DFT results

With SevenNet-0 (machine-learned potential), we obtain for MgTi4Co5 [P4/mmm] a Hill-averaged shear modulus G$_H$ of 35.87 GPa, a Hill-averaged Young's modulus of 99.46 GPa, a second-order elastic constant C$_{11}$ of 177.1 GPa, a second-order elastic constant C$_{12}$ of 127.1 GPa, a second-order elastic constant C$_{13}$ of 132.9 GPa and a second-order elastic constant C$_{33}$ of 172.8 GPa.
Calculations on CoCu2Sn4 [C2/m] with PET-OMat-S (machine-learned potential) yield a Hill-averaged shear modulus G$_H$ of 37.18 GPa, a Hill-averaged Young's modulus of 96.57 GPa, a Poisson's ratio (Voigt–Reuss–Hill average) of 0.299, an isotropic aggregate V$_P$ of 3.983 km/s, a v$_t$ (polycrystal) of 2.134 km/s and a θ$_D$ from elastic constants of 265.0 K.
Calculations on Co3Zn2Al [I4/mmm] with PET-OMat-S (machine-learned potential) yield a Hill-averaged shear modulus G$_H$ of 82.89 GPa, a Hill-averaged Young's modulus of 212.4 GPa, a second-order elastic constant C$_{11}$ of 302.8 GPa, a second-order elastic constant C$_{12}$ of 50.51 GPa, a second-order elastic constant C$_{13}$ of 132.1 GPa and a second-order elastic constant C$_{33}$ of 221.0 GPa.
Calculations on ZnInPTe [R3m, rhombohedral] (on the lattice of ZnInPSe) with N12 yield a Hill-averaged shear modulus G$_H$ of 28.11 GPa, a Hill-averaged Young's modulus of 76.49 GPa, a second-order elastic constant C$_{11}$ of 139.6 GPa, a second-order elastic constant C$_{12}$ of 73.68 GPa and a second-order elastic constant C$_{13}$ of 64.14 GPa.
With PET-MAD-S 1.6 (machine-learned potential), we obtain for AuCu$_2$Mg [I-4m2, tetragonal] a Hill-averaged shear modulus G$_H$ of 36.99 GPa, a Hill-averaged Young's modulus of 99.35 GPa, a second-order elastic constant C$_{11}$ of 122.3 GPa, a second-order elastic constant C$_{12}$ of 99.60 GPa, a second-order elastic constant C$_{13}$ of 91.04 GPa and a second-order elastic constant C$_{33}$ of 142.6 GPa.
With SevenNet-l3i5+D3(BJ) (machine-learned potential), we obtain for Cd5Be2Se2Te5 [R3m] a Hill-averaged shear modulus G$_H$ of 8.57 GPa, a Hill-averaged Young's modulus of 24.14 GPa, a second-order elastic constant C$_{11}$ of 51.86 GPa, a second-order elastic constant C$_{12}$ of 42.61 GPa, a second-order elastic constant C$_{13}$ of 31.43 GPa and a second-order elastic constant C$_{33}$ of 86.28 GPa.
Calculations on MgIrLi$_2$ [F-43m, cubic] with PET-MAD-S 1.6 (machine-learned potential) yield a Hill-averaged shear modulus G$_H$ of 23.77 GPa, a Hill-averaged Young's modulus of 63.81 GPa, an energy difference ΔE with respect to the I4/mmm phase of -14.99 meV per atom and a Poisson's ratio (Voigt–Reuss–Hill average) of 0.343.
With MACE-MPA-0 (machine-learned potential), we obtain for Nb$_2$Co$_3$NiSi$_6$ [R3m, rhombohedral] a Hill-averaged shear modulus G$_H$ of 61.83 GPa, a Hill-averaged Young's modulus of 166.1 GPa, a second-order elastic constant C$_{11}$ of 245.9 GPa, a second-order elastic constant C$_{12}$ of 122.2 GPa, a second-order elastic constant C$_{13}$ of 136.3 GPa and a second-order elastic constant C$_{33}$ of 321.7 GPa.
With PET-OMAD-S (machine-learned potential), we obtain for Mo$_2$In$_2$C [P6$_3$/mmc, hexagonal] a Hill-averaged shear modulus G$_H$ of 46.63 GPa, a Hill-averaged Young's modulus of 124.8 GPa, a second-order elastic constant C$_{11}$ of 205.9 GPa, a second-order elastic constant C$_{12}$ of 92.71 GPa, a second-order elastic constant C$_{13}$ of 74.11 GPa and a second-order elastic constant C$_{33}$ of 270.7 GPa.
With PET-OMat-S (machine-learned potential), we obtain for Ti$_4$Ir$_3$ [R-3, rhombohedral] a Hill-averaged shear modulus G$_H$ of 30.11 GPa, a Hill-averaged Young's modulus of 85.85 GPa, a second-order elastic constant C$_{11}$ of 281.4 GPa, a second-order elastic constant C$_{12}$ of 160.6 GPa, a second-order elastic constant C$_{13}$ of 134.5 GPa and a second-order elastic constant C$_{33}$ of 313.1 GPa.
With SevenNet-0 (machine-learned potential), we obtain for YAlCO [R-3m, rhombohedral] a Hill-averaged shear modulus G$_H$ of 71.59 GPa, a Hill-averaged Young's modulus of 184.7 GPa, a second-order elastic constant C$_{11}$ of 262.0 GPa, a second-order elastic constant C$_{12}$ of 103.8 GPa, a second-order elastic constant C$_{13}$ of 105.5 GPa and a second-order elastic constant C$_{33}$ of 182.5 GPa.
Calculations on Sn$_3$Se$_2$Te [P-3m1, trigonal] (on the lattice of Ge3Se2Te) with rev-vdW-DF2 yield a Hill-averaged shear modulus G$_H$ of 30.98 GPa, a Hill-averaged Young's modulus of 83.50 GPa and a Poisson's ratio (Voigt–Reuss–Hill average) of 0.347.
Calculations on MgIr$_2$Sn$_2$ [Pmmn, orthorhombic] with SevenNet-l3i5 (machine-learned potential) yield a Hill-averaged shear modulus G$_H$ of 31.15 GPa, a Hill-averaged Young's modulus of 86.12 GPa, an energy difference ΔE with respect to the P-3m1 phase of 0.66 meV per atom, a Poisson's ratio (Voigt–Reuss–Hill average) of 0.382, an isotropic aggregate V$_P$ of 3.839 km/s and a v$_t$ (polycrystal) of 1.676 km/s.
With PET-OMat-S (machine-learned potential), we obtain for SrPb$_5$Te$_6$ [C2/m, monoclinic] a Hill-averaged shear modulus G$_H$ of 18.49 GPa, a Hill-averaged Young's modulus of 47.65 GPa, a Poisson's ratio (Voigt–Reuss–Hill average) of 0.289, an isotropic aggregate V$_P$ of 2.925 km/s, a v$_t$ (polycrystal) of 1.595 km/s and a θ$_D$ from elastic constants of 160.4 K.
Calculations on MgCdZn4Te6 [P3m1] with SevenNet-l3i5 (machine-learned potential) yield a Hill-averaged shear modulus G$_H$ of 16.61 GPa, a Hill-averaged Young's modulus of 43.80 GPa, a second-order elastic constant C$_{11}$ of 66.63 GPa, a second-order elastic constant C$_{12}$ of 28.46 GPa, a second-order elastic constant C$_{13}$ of 24.22 GPa and a second-order elastic constant C$_{33}$ of 74.64 GPa.
With PBEsol, we obtain for WZ indium arsenide a Hill-averaged shear modulus G$_H$ of 25.43 GPa, a Hill-averaged Young's modulus of 66.18 GPa, a second-order elastic constant C$_{11}$ of 92.07 GPa, a second-order elastic constant C$_{12}$ of 41.81 GPa, a second-order elastic constant C$_{13}$ of 30.81 GPa and a second-order elastic constant C$_{33}$ of 108.8 GPa. In the lab, InAs (F-43m) shows a shear modulus of 28 GPa and a Young's modulus of 74 GPa.
Calculations on Sc4Pd3Zn [P4/mmm] with MACE-MPA-0 (machine-learned potential) yield a Hill-averaged shear modulus G$_H$ of 36.56 GPa, a Hill-averaged Young's modulus of 96.32 GPa, a second-order elastic constant C$_{11}$ of 123.7 GPa, a second-order elastic constant C$_{12}$ of 72.44 GPa, a second-order elastic constant C$_{13}$ of 67.80 GPa and a second-order elastic constant C$_{33}$ of 127.7 GPa.
With PET-OMat-S (machine-learned potential), we obtain for ZnTlGaSe$_2$Te$_2$ [C2, monoclinic] (on the lattice of ZnInGaSe2Te2) a Hill-averaged shear modulus G$_H$ of 16.17 GPa, a Hill-averaged Young's modulus of 40.97 GPa, a Poisson's ratio (Voigt–Reuss–Hill average) of 0.267, an isotropic aggregate V$_P$ of 2.942 km/s, a v$_t$ (polycrystal) of 1.658 km/s and a θ$_D$ from elastic constants of 176.0 K.
Calculations on InScB$_2$N$_4$ [I-42m, tetragonal] with PBEsol yield a Hill-averaged shear modulus G$_H$ of 58.73 GPa, a Hill-averaged Young's modulus of 161.8 GPa, a second-order elastic constant C$_{11}$ of 286.3 GPa, a second-order elastic constant C$_{12}$ of 174.3 GPa and a second-order elastic constant C$_{13}$ of 154.3 GPa.
Calculations on Hf2Ti7C6 [P1] with PET-OMAD-S (machine-learned potential) yield a Hill-averaged shear modulus G$_H$ of 103.0 GPa, a Hill-averaged Young's modulus of 255.7 GPa, a Poisson's ratio (Voigt–Reuss–Hill average) of 0.241, an isotropic aggregate V$_P$ of 6.679 km/s, a v$_t$ (polycrystal) of 3.900 km/s and a θ$_D$ from elastic constants of 555.0 K.
Calculations on NaScTe$_2$ [P6$_3$/mmc, hexagonal] with SevenNet-0 (machine-learned potential) yield a Hill-averaged shear modulus G$_H$ of 12.36 GPa, a Hill-averaged Young's modulus of 32.73 GPa, a second-order elastic constant C$_{11}$ of 50.76 GPa, a second-order elastic constant C$_{12}$ of 20.95 GPa, a second-order elastic constant C$_{13}$ of 20.57 GPa and a second-order elastic constant C$_{33}$ of 52.83 GPa.
Calculations on CuCo$_5$ [C2/m, monoclinic] with SevenNet-l3i5 (machine-learned potential) yield a Hill-averaged shear modulus G$_H$ of 70.55 GPa, a Hill-averaged Young's modulus of 186.9 GPa, a Poisson's ratio (Voigt–Reuss–Hill average) of 0.325, an isotropic aggregate V$_P$ of 5.484 km/s, a v$_t$ (polycrystal) of 2.795 km/s and a θ$_D$ from elastic constants of 419.5 K.
Calculations on SnGeSi$_8$ [Imm2, orthorhombic] with PET-MAD-S 1.6 (machine-learned potential) yield a Hill-averaged shear modulus G$_H$ of 48.17 GPa, a Hill-averaged Young's modulus of 120.2 GPa, a Poisson's ratio (Voigt–Reuss–Hill average) of 0.248, an empirical Vickers hardness estimate of 7.274 GPa, an isotropic aggregate V$_P$ of 6.716 km/s and a v$_t$ (polycrystal) of 3.888 km/s.
Calculations on LaVS4 [I41/a] with r²SCAN yield a Hill-averaged shear modulus G$_H$ of 17.04 GPa, a Hill-averaged Young's modulus of 47.00 GPa, a second-order elastic constant C$_{11}$ of 92.95 GPa, a second-order elastic constant C$_{12}$ of 53.67 GPa and a second-order elastic constant C$_{13}$ of 51.26 GPa.
Calculations on MgScPt$_4$Ge$_2$ [Amm2, orthorhombic] with PET-OMAD-S (machine-learned potential) yield a Hill-averaged shear modulus G$_H$ of 52.81 GPa, a Hill-averaged Young's modulus of 142.2 GPa, a Poisson's ratio (Voigt–Reuss–Hill average) of 0.346, an isotropic aggregate V$_P$ of 4.194 km/s, a v$_t$ (polycrystal) of 2.033 km/s and a θ$_D$ from elastic constants of 269.0 K.
With SevenNet-0 (machine-learned potential), we obtain for LiBa$_2$RuO$_6$ [Fm-3m, cubic] a Hill-averaged shear modulus G$_H$ of 39.43 GPa, a Hill-averaged Young's modulus of 102.6 GPa, a Poisson's ratio (Voigt–Reuss–Hill average) of 0.301, an isotropic aggregate V$_P$ of 4.866 km/s, a v$_t$ (polycrystal) of 2.595 km/s and a θ$_D$ from elastic constants of 361.8 K.
Calculations on PdB [I4$_1$/amd, tetragonal] (on the lattice of CoB) with MACE-MPA-0 (machine-learned potential) yield a Hill-averaged shear modulus G$_H$ of 194.8 GPa, a Hill-averaged Young's modulus of 531.9 GPa, a second-order elastic constant C$_{11}$ of 732.0 GPa, a second-order elastic constant C$_{12}$ of 575.0 GPa, a second-order elastic constant C$_{13}$ of 591.8 GPa and a second-order elastic constant C$_{33}$ of 1017 GPa.
Calculations on HHgOF [Pmn2$_1$, orthorhombic] with SevenNet-0 (machine-learned potential) yield a Hill-averaged shear modulus G$_H$ of 6.76 GPa, a Hill-averaged Young's modulus of 19.53 GPa, a Poisson's ratio (Voigt–Reuss–Hill average) of 0.444, an isotropic aggregate V$_P$ of 2.976 km/s, a v$_t$ (polycrystal) of 0.942 km/s and a θ$_D$ from elastic constants of 136.2 K.
With MACE-MPA-0 (machine-learned potential), we obtain for antiperovskite Cu4N [Pm-3m] a Hill-averaged shear modulus G$_H$ of 46.10 GPa, a Hill-averaged Young's modulus of 124.9 GPa, a second-order elastic constant C$_{11}$ of 246.2 GPa, a second-order elastic constant C$_{12}$ of 91.48 GPa, a second-order elastic constant C$_{44}$ of 32.16 GPa and a Poisson's ratio (Voigt–Reuss–Hill average) of 0.354.
With MEAM (force field), we obtain for MoPt$_3$ [Pmmn, orthorhombic] a Hill-averaged shear modulus G$_H$ of 67.65 GPa, a Hill-averaged Young's modulus of 186.6 GPa, a Poisson's ratio (Voigt–Reuss–Hill average) of 0.379, an isotropic aggregate V$_P$ of 4.276 km/s, a v$_t$ (polycrystal) of 1.887 km/s and a θ$_D$ from elastic constants of 257.8 K.
With EAM (force field), we obtain for Co$_5$Al$_3$ [P3m1, trigonal] (remark: doubtful: it relaxed to a cell whose proportions differ from the given one's by over 8%) a Hill-averaged shear modulus G$_H$ of 39.57 GPa, a Hill-averaged Young's modulus of 105.6 GPa, a second-order elastic constant C$_{11}$ of 158.6 GPa, a second-order elastic constant C$_{12}$ of 89.93 GPa, a second-order elastic constant C$_{13}$ of 69.08 GPa and a second-order elastic constant C$_{33}$ of 179.1 GPa.
Calculations on Fe$_2$AuPdNi$_4$ [P4/mmm, tetragonal] with SevenNet-0 (machine-learned potential) yield a Hill-averaged shear modulus G$_H$ of 38.88 GPa, a Hill-averaged Young's modulus of 105.6 GPa, a second-order elastic constant C$_{11}$ of 149.1 GPa, a second-order elastic constant C$_{12}$ of 96.02 GPa, a second-order elastic constant C$_{13}$ of 120.5 GPa and a second-order elastic constant C$_{33}$ of 158.3 GPa.